{"formula": "Cs₃NaCr₂O₈", "sg": "P3̄m1, #164", "xc": "r2SCAN", "volume [Å³ per atom]": 19}
{"formula": "YScAl2", "sg": "P4/mmm", "xc": "r2SCAN", "volume [Å³ per atom]": 21}
{"formula": "Pr₃Ni₆Ga₂", "sg": "Im3̄m, #229", "xc": "r2SCAN", "volume [Å³ per atom]": 17}
{"formula": "Ni₅Al₃", "sg": "Pbam, #55", "xc": "r2SCAN", "volume [Å³ per atom]": 11}